DFT results

Compound  Symmetry  System  observed  Theory  Result
Ca2TiGeO6  C2/m  -  -  HSE06  total magnetic moment per atom 0.00 μB per atom
LuHf2CN  P3m1  -  -  r2SCAN  largest atomic magnetic moment 0.05 Bohr magnetons; magnetization 0.06 T; absolute spin polarisation at the Fermi level 68 %; energy change from FM to the most stable non-FM ordering 7.8 meV per magnetic atom
Mg5(OH)10·18H2O  P1  -  -  r2SCAN+rVV10  calculated energy gap 4.18 eV
elpasolite (K2NaAlF6)  -  -  -  r2SCAN0  calculated energy gap 10.97 eV
YbBeGe  P4/nmm  -  -  PBEsol with Hubbard-I f levels  calculated band gap in the Hubbard-I approximation (zero or set by a 4f level) 0.0 eV
CsMn(CN)3  Fm-3m  -  -  r2SCAN  largest atomic magnetic moment 3.11 Bohr magnetons; magnetization 0.00 T
Tl2SbF5  Cmcm  -  -  r2SCAN  atomic volume 18.8 Å³/atom
K2AlF5  P4/mmm  -  K2AlF5 (K2AlF5-2, orthorhombic Pbcn): density 2.959 g/cm³ (single crystal, 293 K, X-ray density, single-crystal X-ray diffraction)  PBE  D_calc 2.42 g/cm³; energy above the convex hull of competing phases -4 meV per atom; energy of cohesion 4.60 eV per atom
Na2SrCdAs2  Pmc21  -  -  r2SCAN  formation enthalpy -0.83 eV per atom
Mg5N2S2  Ima2  -  -  r2SCAN  atomic volume 15.5 Å³/atom
NaCr2O3  R-3m  -  -  r2SCAN  calculated energy gap 0.00 eV
Co2CrBr6  Pnnm  -  -  r2SCAN+U+rVV10  formation enthalpy -0.72 eV per atom
Na2TiSb2O8  C2/m  -  -  r2SCAN+rVV10  atomic volume 13.0 Å³/atom
Hg2S  Pnma  -  -  r2SCAN+rVV10  formation enthalpy -0.08 eV per atom
YFeI  P-3m1  double counting: following, kelvin: 600  -  PBEsol+DMFT at 600 K, paramagnetic  DMFT bandgap E_g in the PM phase 0.0 eV; DMFT mass enhancement 1.9; linear specific-heat coefficient γ (DMFT, per f.u.) 14.1 mJ/(mol K²); maximum persistent local moment μ_loc (one Cartesian component, paramagnetic DMFT) 0.7 Bohr magnetons; maximum DMFT instantaneous local moment √⟨m_z²⟩ 1.92 Bohr magnetons
AlOCl  Pmmn  -  -  HSE06  calculated energy gap 7.28 eV